Simulation summary

Compound, System, Functional, Remark, Result
near-interfacial V_O in a stack of nitrided SiO2 on the polar basal planes of 4H-SiC, "0.6 Å into the amorphous SiO2 from interface 2, the C face, (000-1), of 4H-SiC against nitrided SiO2, at a site bonded to 1 C + 1 Si", HSE06, one site in one model; one charge is only metastable; this method missed its lab check, "defect level (0/-2) above E_V of a-SiO2 6.68 eV; E_C − E_t (0/-2, a-SiO2) 0.79 eV; thermodynamic transition level ε(-1/-2) relative to the 4H-SiC valence band maximum 3.64 eV; -1/-2 defect level measured down from the conduction-band bottom of 4H-SiC -0.51 eV; defect level (-1/-2) above E_V of a-SiO2 5.92 eV; E_C − E_t (-1/-2, a-SiO2) 1.56 eV"
near-interface H interstitial in SiO2/Si(111), "amorphous SiO2 layer, 0.1 Å away from interface 2, bonded to 2 silicon atom(s) when the charge is +1 and 1 when it is -1", HSE06, one site in one model; a metastable level; this method missed its lab check, "defect level (0/-1) above E_V of a-SiO2 4.51 eV; E_C − E_t (0/-1, a-SiO2) 2.96 eV"